Simulation summary

With r2SCAN+rVV10, we obtain for Ba6Te5Se (#12) (T = 300 K) a median free path (heat carriers) of 31 nm, a median speed (heat carriers) of 1.6 km/s and a median lifetime (heat carriers) of 17 ps.
Calculations on Ag2HgSiSe3S (Cm) with r2SCAN+rVV10 yield a calculated least direct gap with spin-orbit coupling of 0.69 eV.